DFT results

Within DFT-PBEsol, Ru2TaTi (space group P4/mmm, No. 123) (at 8 GPa) is found to have a calculated bandgap of 0.00 eV.
Te2MoO9 (space group P-3m1) was studied in DFT-PBEsol, where its a-axis lattice constant equals 5.350 Å, its lattice constant c equals 6.548 Å, its calculated density equals 5.066 g cm⁻³, its average nearest-neighbor distance ⟨dNN⟩ equals 1.887 Å, its shortest O–neighbor distance in the first coordination shell equals 1.883 Å and its first-shell O bond distance (max.) equals 1.899 Å.
Na4TeO5 (space group P-1) (+1.2% biaxial strain in the (001) plane) was studied in MACE-MPA-0 (machine-learned potential), where its strain energy equals 1.204 meV/atom and its average in-plane stress (tensile positive) equals 1.191 GPa.
WN2 (space group P63/mmc) was studied in MACE-MPA-0 (machine-learned potential), where its heat of formation equals -0.43 eV atom⁻¹.
PdO2 (space group P42/mnm) was studied in vdW-DF, where its mean density of states in a window of roughly ±0.2 eV centred on EF equals 0.930 states/eV per atom.
BiLa2FeO6 (space group R-3, No. 148) was studied in DFT-PBE, where its total magnetic moment per atom equals 0.50 Bohr magnetons per atom.
AuInAsCl (space group P3m1) was studied in rev-vdW-DF2, where its a-axis lattice constant equals 4.340 Å, its lattice constant c equals 7.310 Å, its calculated density equals 5.878 g cm⁻³ and its average nearest-neighbor distance ⟨dNN⟩ equals 2.629 Å.
Within PET-MAD-S 1.6 (machine-learned potential), ordered Ga0.5ScAl0.5BN3 (space group Cm, No. 8) (-1% uniaxial strain along [100]) is found to have a strain energy of 0.564 meV/atom and a uniaxial stress (+ tensile, − compressive) of -1.738 GPa.